formula	symmetry	system	theory	E_surf [J/m^2]
orthorhombic Ca2Ni3Ge2 (100) surface	Pmma	no spin	r²SCAN	1.21
orthorhombic Ba2PdCu (001) surface	Pmmn	-	r²SCAN	0.24
hexagonal YCuIn (10-11) surface	P-62m	-	r²SCAN	1.31
Ag16InGa7B8Se32	I-4	(101) surface	r²SCAN	0.28
monoclinic Sc2NbCrC3 (10-1) surface	C2/m	-	r²SCAN	2.19
D019 WCo3 (10-11) surface	-	-	r²SCAN	3.15
monoclinic ZrTa5C6 (131) surface	C2/m	-	r²SCAN	1.73
tetragonal ZrFe4Al8 (111) surface	I4/mmm	-	r²SCAN	1.91
HfNi6Si4	R-3m	(11-20) surface, no spin	GGA-PBEsol	2.07
rhombohedral Sr9Ca17PbO27 (10-14) surface	R3m	-	r²SCAN	1.06
orthorhombic MgPtIn (012) surface	Pnma	-	r²SCAN+rVV10	1.31
NbO(AsO4)	P4/n	(001) surface	r²SCAN	0.40
cubic Lu2MnS4 (100) surface	Fd-3m	-	r²SCAN	0.68
cubic Ni7Pd (331) surface	Fm-3m	-	r²SCAN	2.21
rhombohedral CdIn4As4Se (11-23) surface	R3m	-	r²SCAN+rVV10	0.74
ScRh2Si	Cmcm	(131) surface	r²SCAN	1.85
LaIrCu	Imma	(011) surface	r²SCAN	1.23
monoclinic Pd6B (13-3) surface	C2/c	-	RPBE	1.22
Li2IrGa	F-43m	(110) surface	r²SCAN	1.16
Sc3AlC4	Immm	(001) surface	r²SCAN	1.87
Cu2Au6Ga	P42/mnm	(100) surface	r²SCAN	0.95
tetragonal Sc2CuSb4 (112) surface	P-4m2	-	r²SCAN	0.68
monoclinic Cu2HgSnTe2S2 (111) surface	C2	-	r²SCAN+rVV10	0.47
orthorhombic Ti5Ru6Al (120) surface	Immm	-	r²SCAN	2.99